DFT results

| compound | space group | system | method | remark | result |
|---|---|---|---|---|---|
| SnHf2MoS8 | C2/m | point defect Vac_Hf⁰, 24-atom cell | DFT (PBEsol) | - | density of states within about 0.4 eV of the Fermi energy 0.398 states/eV per atom |
| Pb2HgS2I2(0 1 0) surface | C2/m | 11.1 Å film | hybrid DFT (HSE06) | - | calculated band gap 3.0 eV |
| Sr2FeAuO6 | R-3 | - | HSEsol | not the ground state | magnetic moment per atom 0.5 μ_B/atom |
| TiPt8 | I4/mmm | point defect Ge_Pt (next to 11 Pt and 1 Ti), 6.25% Ge | DFT (r2SCAN) | - | unit-cell parameter a 8.406 angstrom; cell parameter along the c axis 3.865 angstrom; doped-site bond distance d_avg, averaged over the 12 nearest neighbours 2.781 angstrom; ΔV_atom/V_atom 0.106 % |